Calculated properties

Si dangling bond back-bonded to three Si atoms near the HfO₂/Si(001) interface, 0.7 Å into the Si from interface 2, the lower (001) face of Si against HfO2, total charge 0, reaction: Si• + HCl → Si-Cl + H / RPBE (remark: one path at one site in one model; not checked against measurements) / reaction energy from separated reactants to separated products 1.03 eV
SiO₂ layer on Si(110), Si dangling bond (backed by three Si, a centre of the Pb family) near the interface, 0.9 Å into the Si from interface 1, total charge 0, reaction: Si• + HF → Si-F + H / r²SCAN+rVV10 (remark: one path at one site in one model; not checked against measurements) / reaction energy from separated reactants to separated products 0.18 eV